Calculated properties

Bi₂In₂K₃ (Immm, orthorhombic)
functional: r2SCAN+rVV10
ρ × λ (worst axis): 462 ×10⁻¹⁶ Ω m²

Ir₂MgSc₈ (C2/m, monoclinic)
functional: r²SCAN
ρ × λ (worst axis): 55.0 ×10⁻¹⁶ Ω m²